Simulation summary

r2SCAN meta-GGA gives C impurity at the bcc-Mo Σ13(510)[001] STGB (one solute atom per 0.76 nm²) (remark: not checked against measurements) a segregation energy to the free surface from an interstitial site in bulk molybdenum, solute left where cleavage leaves it (negative if bound) of -2.77 eV.